First-principles data

Formula	Symmetry	Case	Theory	Remark	Principal ¹⁷O hyperfine value (smallest in size) [MHz]	Principal ¹⁷O hyperfine value (middle in size) [MHz]	Principal ¹⁷O hyperfine value (largest in size) [MHz]	Core-polarization part of the isotropic ¹⁷O hyperfine coupling [MHz]
α-quartz SiO2	P3221	Al on Si's site next to As on Si's site, charge -1, spin 1/2, about C1 symmetry, nucleus: O with 1 Si at 1.61 Å and 1 As at 1.75 Å, 1.75 Å from the atom with the most spin	HSE06	this charge is never the stable one	-22.2	-22.4	-44.6	5.11
monoclinic HfO2	P21/c	Ta on Hf's site, charge -1, spin 1, about C1 symmetry, nucleus: O with 3 Hf at 2.12 to 2.21 Å and 1 Ta at 2.24 Å, 2.24 Å from the atom with the most spin	HSE06	-	0.46	1.32	4.46	0.48